cubic lanthanum(III) oxide (space group #206), Cl dopant on an O site | HSE (remark: this charge state isn't settled) | distance from the Cl atom to its nearest neighbour, La (charge +1) 2.70 Å | displacement of the Cl atom from the lattice site (charge +1) 0.43 Å | distance from the Cl atom to its nearest neighbour, La (charge 0) 2.70 Å | displacement of the Cl atom from the lattice site (charge 0) 0.45 Å